Simulation summary

HSE06 hybrid DFT run on CsBr2F in No. 123 finished: computed minimum direct energy gap = 3.16 eV
DFT (PBE) run on BiBaF5 in No. 15 finished: theoretical density = 6.34 g/cm3, energy above the lowest-energy combination of other phases = 2 meV/atom, E_coh = 4.53 eV per atom
DFT (PBEsol) run on Be3CuNa2P3 in No. 186 finished: net spin moment = 0.00 μB per atom
HSE06 hybrid DFT run on RhAsS in No. 29 finished: computed band gap = 1.87 eV [observed: RhAsS (phase not stated): band gap = 1.2 eV]